First-principles data

r2SCAN+rVV10 gives a Cl atom (bonded to Al of the surface) of reacted BCl3 (split into BCl2 (on O) and Cl (on Al)) on hydroxyl-terminated alpha-Al$_{2}$O$_{3}$(0001) with 5.1 terminal and 5.1 bridging OH groups per square nanometer (coverage = 0.73/nm2) (remark: other products may be lower) a bond length Cl-Al (to the surface) of 2.11 Å and a height above the adsorbate-free surface's top heavy atom of 0.4 Å.

r2SCAN+rVV10 predicts that a Cl atom (in CH3AlCl; bonded to Al) of reacted AlMe2Cl (split into CH3AlCl2 (with Cl from the slab, on Cl) and CH3 (on Si)) on (101) face of alpha-cristobalite (SiO$_{2}$) bearing 4.9 chlorine atoms per square nanometer (coverage = 0.61/nm2) (remark: other products may be lower) has a bond length Cl-Al of 2.10 Å and a height above the adsorbate-free surface's top heavy atom of 3.2 Å.